Task: estimate the PET-MAD-S 1.6 (machine-learned potential) result for Cl substituting for Se (site 4 of 5) in CdHg3ZnSe5 (Imm2) (1 in 15).
Answer: substitution energy -0.6 eV

Q: What does MACE-MPA-0 (machine-learned potential) give for a substitutional cobalt impurity at the niobium site in hexagonal Nb<sub>3</sub>S<sub>4</sub> (P6<sub>3</sub>/m) (1 in 12)?
A: The substitution energy is 2.2 eV.